First-principles data

| compound | symmetry | case | method | vacuum work function [eV] |
|---|---|---|---|---|
| Ta2Pt | I4/mmm | (110) surface, 9.9 Å film | DFT (PBEsol) | 4.43 |
| Ti3Fe2Pd | P4/mmm | (110) surface, 6.1 Å film | DFT (PBEsol) | 4.46 |
| LaScNi2Si2 | - | (11-20) film, about 8 Å thick (on the ordered crystal's own axes) | mBEEF | 3.86 |
| Ta4WSe10 | - | Sb substituting for Ta (site 4 of 4) in a sheet, 1 in 8 | DFT (PBEsol) | 5.34 |